Calculated properties

## Zn2AgLi3Ge2O8 in P-4, No. 81
the study of doping limits (r²SCAN, against HSE06's band edges) results
p-type doping limit above the valence-band top: 1.07 eV
n-type doping limit below the conduction-band bottom: 1.23 eV
lower doping limit: 1.07 eV

## Ge2TaNb3Te8 in P1
the study of doping limits (r²SCAN+rVV10, against HSE06's band edges) results
p-type doping limit above the valence-band top: -1.18 eV
n-type doping limit below the conduction-band bottom: -0.68 eV